Computed values

1. K₂PdF₅ (P4/mmm): DFT (r2SCAN) ab-plane hole mass 27 m_e, hole eff. mass (c direction) 0.16 m_e
2. ZnPu₂F₈ (C2/m): DFT (r2SCAN) hole effective mass at 2° from the c axis 35 m_e